Simulation summary

r²SCAN, with independent particles gives Tb5Zn2Sb (space group I4/mcm) a film's extinction coefficient k at 365 nm of 1.99 and a film's refractive index n at 365 nm of 2.23.

perturbation theory (r²SCAN) gives cubic spinel cadmium indate an electronic permittivity, as AMSET was given it of 4.4.

DFT (r2SCAN) predicts that Na4Ca2MgGe2N6 (space group C2/m) (temperature: 300) has a lattice thermal conductivity in its best direction at 300 K by the Boltzmann equation in r2SCAN of 7.38 W/(m K), a mean lattice thermal conductivity with one isotope of each element at 300 K by the Boltzmann equation in r2SCAN of 4.94 W/(m K), a share of the heat-carrying phonons' scattering that is by four-phonon collisions at 300 K by the Boltzmann equation in r2SCAN of 8.0 %, a free path beyond which half of the heat is carried at 300 K by the Boltzmann equation in r2SCAN of 22.5 nm, a lattice thermal conductivity along a at 300 K by the Boltzmann equation in r2SCAN of 5.21 W/(m K) and a lattice thermal conductivity along b at 300 K by the Boltzmann equation in r2SCAN of 3.87 W/(m K).

r²SCAN+U predicts that AlMoO4 (space group Cmmm) has a net moment of 0.0 μB/atom.